First-principles data

Calculations on the (100) surface of tetragonal WO3 (space group P4/ncc) (10.5 Å film) with PET-MAD-S 1.6 (machine-learned potential) yield a surface energy γ of 0.9 J m⁻².
Calculations on SnO (space group Pmn2$_1$) with PBE+D3(BJ) yield a calculated lowest direct bandgap of 1.864 eV. Experimentally, SnO (P4/nmm) has a smallest direct gap of 2.27 eV.